DFT results

tetragonal BaPd4BiP2 [P4/mmm, No. 123], substitutional As on the Bi site, 1 in every 4 substituted; HSE06 hybrid DFT; electronic DOS in a window of about ±0.4 eV centered on the Fermi energy: 0.444 states/eV per atom